Calculated properties

crystal, symmetry, system, theory, remark, result
hexagonal Ag5Eu (10-10), P6/mmm, "top layer half a plane of Ag, then 2 Ag", DFT (r2SCAN), -, vacuum work function 4.2 eV
hexagonal DyOs2 (0001), P6_3/mmc, "top layer Dy, then 3 Os", DFT (r2SCAN), -, vacuum work function 1.9 eV
low-temperature monoclinic bismuth phosphate, -, "Mg_Bi, in the growth environment that most promotes this defect", r²SCAN with HSE06 band edges, further charges may be stable, formation energy (EF = Eg/2) 0.84 eV
orthorhombic CoCuF4 (110), Cmmm, "top layer half a plane of Cu, then F", r²SCAN+U, -, mean in-plane tensile surface stress 0.0 N/m
SiO2, I-42d, "neutral O vacancy, O-rich", DFT (r2SCAN), -, E_f (unrelaxed) 6.77 eV; ΔM_tot 0.0 μB
stannite-type Cu2GeHgS4 (101), -, "top layer half a plane of Hg, then S, from the bulk band edges", DFT (r2SCAN), -, E_vac − E_CBM 4.7 eV
Sr3Pt, Cmcm, -, r²SCAN+rVV10, -, formation energy -0.5 eV per atom
cubic zinc telluride, F-43m, nearest-neighbor Cl_Te–N_Te pair, hybrid DFT (HSE06), the host may rearrange around Cl_Te–N_Te(-2), total magnetic moment in charge state -2 0 μB
tetragonal Al4FeGe2Y2 (103), I4/mmm, "top layer Y, then Al", DFT (r2SCAN), -, mean in-plane tensile surface stress 0.8 N/m
triclinic Cl2Re3Se4Tl, P-1, "V_Re, 2i Wyckoff site with reduced coordinates (0.28, 0.42, 0.02)", r²SCAN+rVV10 with HSE06 band edges, -, number of unpaired electrons per defect of charge -1 0.00; number of unpaired electrons per defect of charge -2 1
rhombohedral Ga3O7V (11-20), R3m, "top layer GaO, then O", DFT (r2SCAN), -, outward relaxation of surface Ga atoms relative to the slab center -0.38 angstrom; outward relaxation of surface O atoms relative to the slab center -0.05 angstrom
monoclinic Au3P7Sn, P2_1/m, "S_P, Wyckoff 4f, x = 0.28, y = 0.09, z = 0.2, most favourable chemical potentials for this defect", r²SCAN with HSE06 band edges, -, formation energy (EF = Eg/2) 1.40 eV